{"formula": "Hf3Rh2CoAl3", "sg": "P-62m", "xc": "SCAN", "density of states within about 0.2 eV of the Fermi energy [states/eV per atom]": 0.639}
{"formula": "murdochite-type Mg6MnO8", "xc": "vdW-DF2", "remark": "doubtful", "average electron effective mass [m₀]": 3.20}
{"formula": "MnAl2Ge", "sg": "Cmcm", "case": "spins alternating (100) planes", "xc": "PBEsol+SOC", "remark": "doubtful: the average over energy may be far from the value at the Fermi level itself, and can even change the other way", "density of states within about 0.4 eV of the Fermi energy [states/eV per atom]": 0.399}
{"formula": "Cs3K2AuP2", "sg": "R-3m, #166", "xc": "hybrid DFT (HSE06)", "calculated lowest direct bandgap [eV]": 2.017}
{"formula": "Ru4Co2PdNi", "sg": "Amm2, #38", "xc": "DFT (r2SCAN)", "length of lattice vector a [Å]": 4.229, "b lattice parameter [Å]": 5.307, "c lattice constant [Å]": 9.100, "mass per unit volume [g/cm³]": 11.17, "average distance from each atom to its closest neighbor [Å]": 2.557}
{"formula": "CsSnI2Br perovskite", "sg": "P4/mmm, #123", "xc": "MACE-MPA-0 (machine-learned potential)", "K_0 [GPa]": 18}
{"formula": "Sc4GaC2Pb", "sg": "P-6m2, #187", "xc": "PET-OMAD-S (machine-learned potential)", "single-crystal elastic constant C44 [GPa]": 39.59, "ν_H": 0.243, "longitudinal wave velocity of the polycrystalline aggregate [km s⁻¹]": 5.120, "isotropic aggregate V_S [km s⁻¹]": 2.985, "Debye temperature derived from elastic moduli [K]": 378.9}
{"formula": "DyNb2Al4", "sg": "I4/mmm, #139", "xc": "DFT (PBEsol)", "mean atomic volume [Å^3/atom]": 18.1}
{"formula": "Cu12Ga3Ge", "sg": "Fmm2, #42", "case": "(100) plane strained biaxially by +1%, remaining dimensions unchanged", "xc": "DFT (r2SCAN)", "average distance from each atom to its closest neighbor [Å]": 2.572, "smallest first-neighbour distance of gallium [Å]": 2.569, "longest Ga bond length in the first coordination shell [Å]": 2.657}
{"formula": "HgPb4S3Se2", "sg": "I4/mmm, #139", "xc": "PET-OMat-S (machine-learned potential)", "remark": "without LO-TO splitting", "highest phonon wavenumber at q = 0 (without LO–TO splitting) [1/cm]": 274}
{"formula": "BaTlO3", "sg": "Pm-3m", "xc": "DFT (r2SCAN)", "K_0 [GPa]": 111}
{"formula": "InGa2Al4P7", "sg": "Imm2, #44", "xc": "DFT (r2SCAN)", "mean atomic volume [Å^3/atom]": 21.1}
{"formula": "ZrPt2Sn", "sg": "P42/mmc", "xc": "hybrid DFT (HSE06)", "formation enthalpy [eV atom⁻¹]": -0.80}
{"formula": "Mg4Zn3CdSe8", "sg": "C2, #5", "case": "+4.5% uniaxial deformation along [001], cell otherwise fixed", "xc": "hybrid DFT (HSE06)", "calculated lowest direct bandgap [eV]": 2.554, "harmonic average of the effective mass of holes over crystal directions [m₀]": 0.470, "strain-induced change in total energy [meV per atom]": 12.99, "uniaxial tensile stress (negative in compression) [GPa]": 3.602}
{"formula": "Fe2GaSi", "sg": "P4/mmm, #123", "xc": "DFT (PBEsol)", "net magnetic moment μ [μ_B/atom]": 0.04}
{"formula": "Sr2AuIn", "sg": "Amm2, #38", "xc": "mBEEF", "mean atomic volume [Å^3/atom]": 33.3}
{"formula": "WFe3Si2", "sg": "P4/mmm, #123", "xc": "DFT (r2SCAN)", "mean atomic volume [Å^3/atom]": 11.1}
{"formula": "Fe7Pb", "sg": "I4/mmm, #139", "xc": "DFT (PBEsol)", "mass per unit volume [g/cm³]": 9.980, "average distance from each atom to its closest neighbor [Å]": 2.479, "length of lattice vector a [Å]": 4.031, "c lattice constant [Å]": 12.25, "average of the 14 shortest interatomic distances from the Pb site [Å]": 2.761}
{"formula": "Ba3Bi2P4", "sg": "C2/c", "xc": "WC", "calculated lowest direct bandgap [eV]": 0.716}
{"formula": "VRe", "sg": "Imma, #74", "xc": "DFT (r2SCAN)", "formation enthalpy [eV atom⁻¹]": -0.40}
{"formula": "carbon monoxide", "sg": "Pnma, #62", "xc": "r2SCAN+rVV10", "average electron effective mass [m₀]": 1.32}
{"formula": "Fe3CoPt4", "sg": "C2/m", "xc": "PBEsol+DMFT", "largest long-lived d-shell local moment in the paramagnetic state [μB]": 2.596, "maximum equal-time d-shell moment [μB]": 2.828}
{"formula": "TiCo6Si5", "sg": "Cmmm, #65", "xc": "hybrid DFT (HSE06)", "formation enthalpy [eV atom⁻¹]": -0.46}
{"formula": "IrAl5", "sg": "P4/mmm, #123", "xc": "DFT (r2SCAN)", "mean atomic volume [Å^3/atom]": 15.3}